First-principles data

CaCu6Ge2 (P4/mmm) was studied in r2SCAN, where its total magnetic moment per atom equals 0.0 Bohr magnetons per atom.
Within r2SCAN, ScNiSn (Pnma) is found to have a r2SCAN work of adhesion to Cu(111) of 2.06 J m-2, an interface energy γ_int with the (111) face of copper from r²SCAN of 0.74 J m-2 and a wetting ratio W_ad/2γ with Cu(111) (r²SCAN) of 0.655.
Within r2SCAN+rVV10 with HSE06 band edges, β-Ba2TiO4 (10-1) with a cubic CdF2 (110) overlayer is found to have a valence band step from Ba2TiO4 to CdF2 of -3.25 eV and a conduction band step from Ba2TiO4 to CdF2 of -3.79 eV.
Within r2SCAN+rVV10 with HSE06 band edges, tetragonal CuGaS2 (101) with a cubic NaF (100) overlayer is found to have a valence band step from CuGaS2 to NaF of -3.47 eV and a conduction band step from CuGaS2 to NaF of 3.18 eV.
α-Mg3Sb2 (10-11) covered by hexagonal AuSn (10-11) was studied in r2SCAN+rVV10 (remark: this method failed a lab check: work of separation), where its work of separation equals 1.10 J m-2.
cubic SrO (100) covered by cubic AlP (100) was studied in r2SCAN+rVV10, where its work of separation equals 1.38 J m-2, its shortest film–substrate distance equals 1.79 Å and its potential step due to the interface dipole equals 3.63 eV.
Within r2SCAN+rVV10, tetragonal BaTiO3 (110) covered by perovskite NdScO3 (100) is found to have a work of separation of 2.83 J m-2, a shortest film–substrate distance of 1.97 Å and a potential step due to the interface dipole of -0.0136 eV.
hexagonal GaN (11-20) covered by cubic YIr2 (100) was studied in r2SCAN+rVV10, where its shortest film–substrate distance equals 2.14 Å and its potential step due to the interface dipole equals 0.0637 eV.
F-43m AlSb(110) on C2/m As2Te3(201) was studied in r2SCAN+rVV10, where its work of separation equals 0.317 J m-2, its shortest film–substrate distance equals 2.71 Å and its potential step due to the interface dipole equals 0.348 eV.
orthorhombic BaH2 (100) with a trigonal Nd2O2S (01-11) overlayer was studied in r2SCAN+rVV10 with HSE06 band edges (remark: 4f levels left out), where its valence band step from BaH2 to Nd2O2S equals -0.343 eV and its conduction band step from BaH2 to Nd2O2S equals -0.334 eV.
Within r2SCAN with HSE06 band edges, LuPb on amorphous Al2O3 (remark: a learned potential made the glass; doubtful) is found to have an E_F − E_v at the interface of 4.94 eV.
the junction between Si0.6875Ge0.1875Sn0.125 and Si0.1875Ge0.6875Sn0.125, coherently strained to (001)-oriented Ge was studied in HSE06 + SOC, where its conduction band step from Si0.6875Ge0.1875Sn0.125 to Si0.1875Ge0.6875Sn0.125 equals 0.352 eV, its valence band step from Si0.1875Ge0.6875Sn0.125 to Si0.6875Ge0.1875Sn0.125 equals -0.402 eV, its theoretical bandgap of Si0.6875Ge0.1875Sn0.125 equals 0.715 eV and its theoretical bandgap of Si0.1875Ge0.6875Sn0.125 equals 0.664 eV.
Within r2SCAN+rVV10, Im-3m Na(100) on Pm-3m NbIr3(100) is found to have a work of separation of 1.95 J m-2, a shortest film–substrate distance of 2.86 Å and a ΔΦ (Na relative to NbIr3) of -2.34 eV.
cubic BP (110) with a cubic PbTiO3 (110) overlayer was studied in r2SCAN+rVV10 with HSE06 band edges, where its valence band step from BP to PbTiO3 equals -1.62 eV and its conduction band step from BP to PbTiO3 equals -0.859 eV.
Within r2SCAN, Ga2Si2O7 (P2_1/c) is found to have a mass per unit volume of 4.24 g cm⁻³, a formation energy with respect to competing phases of 32 meV/atom and an energy of cohesion of 5.74 eV/atom.
Within r2SCAN+rVV10 with HSE06 band edges, trigonal ZrSe2 (0001) with a tetragonal NbO2 (101) overlayer is found to have a valence band step from ZrSe2 to NbO2 of -0.592 eV and a conduction band step from ZrSe2 to NbO2 of 0.0797 eV.
Fm-3m Co2MnSi(211) on C2/m As2Te3(100) was studied in r2SCAN+rVV10 (remark: this method failed a lab check: work of separation), where its work of separation equals 1.62 J m-2.
Rb2SiAs2(130) surface (Ibam) was studied in r2SCAN, where its γ_surf equals 0.2 J m-2.
Within r2SCAN+rVV10 with HSE06 band edges, orthorhombic Sb2Se3 (100) with a trigonal Si3N4 (10-10) overlayer is found to have a valence band step from Sb2Se3 to Si3N4 of -1.67 eV and a conduction band step from Sb2Se3 to Si3N4 of 3.13 eV.
tetragonal SnO2 (110) covered by cubic SiC2N4 (100), coincidence cell 2 was studied in r2SCAN+rVV10, where its work of separation equals 2.10 J m-2, its shortest film–substrate distance equals 1.66 Å and its potential step due to the interface dipole equals 2.08 eV.
I4/mmm ZrH2(101) on I-42d AgAlTe2(110) was studied in r2SCAN+rVV10, where its shortest film–substrate distance equals 2.35 Å and its potential step due to the interface dipole equals -0.503 eV.
zircon-type ZrSiO4 (110) covered by tetragonal CdZnTe2 (112) [zincblende (110)] was studied in r2SCAN+rVV10, where its work of separation equals 0.433 J m-2, its shortest film–substrate distance equals 2.06 Å and its potential step due to the interface dipole equals -0.0230 eV.
Pm-3m VTc(111) on I4/mcm CuAl2(110) was studied in r2SCAN+rVV10, where its work of separation equals 4.56 J m-2, its shortest film–substrate distance equals 2.49 Å and its ΔΦ (VTc relative to CuAl2) equals -0.254 eV.
Within r2SCAN+rVV10, Fm-3m Al(110) on C2/m BaBiO3(10-1) is found to have a shortest film–substrate distance of 1.73 Å and a potential step due to the interface dipole of -0.0574 eV.